First-principles data

Crystal & Symmetry & System & Method & Result & experiment \\
\hline
potassium lead phosphide KPbP & No. 186 & C at the P position, C doping level: 25% & r2SCAN & total spin magnetic moment of the cell 1 μ_B & - \\
C40 vanadium disilicide & No. 181 & (11-20) face, t_film = 9.8 Å & LDA & E_vac − EF 4.56 eV & VSi2 (P6222): work function = 3.2 eV (298 K) \\
Sc4Te4Se & No. 12 & (110) face, t_film = 11.3 Å & r2SCAN & average nearest-neighbor distance ⟨dNN⟩ 2.732 Å; film thickness (nucleus to nucleus) 11.39 Å; minimum atomic pair distance r_min 2.554 Å & - \\
Sc2TiB6 & P6/mmm & (10-10) surface, 18.5 Å film & PBEsol & surface energy γ 3.28 J m⁻² & - \\
Cu3SbSe4 & No. 215 & I at the Se position, 1/16 substitution & HSE06 & substitution energy E_sub 0.30 eV & - \\
V4Cr2Mn3 intermetallic & No. 164 & (10-11) face, t_film = 12.6 Å & PBEsol & E_vac − EF 3.96 eV & - \\
lanthanum rhodium silicide LaRhSi2 & No. 63 & (001) face, t_film = 4.2 Å & HSE12s+SOC & E_vac − EF 3.91 eV & - \\
GaIn2Te2Se & No. 5 & S at the Se position, 1/5 substitution & r²SCAN+D3(BJ)-ATM+SOC & N(E) within ~0.4 eV of EF 0.376 states/eV per atom & - \\
magnesium yttrium germanide MgYGe & No. 139 & - & PET-OMAD-S (machine-learned potential) & atomic volume 21.6 Å3/atom & - \\
gunningite (H2ZnSO5) & - & neutral O vacancy (next to 1 H and 1 S), 36 atoms per supercell, pure elements as reference & HSE06 & E_f 3.06 eV & - \\
Ir2ZnAl intermetallic & No. 123 & neutral Ir vacancy, 32 atoms per supercell, pure elements as reference & PBEsol & E_f 1.65 eV & - \\
vanadium tungsten cobalt germanide VW3Co4Ge4 & No. 6 & - & HSE06 & atomic volume 12.9 Å3/atom & - \\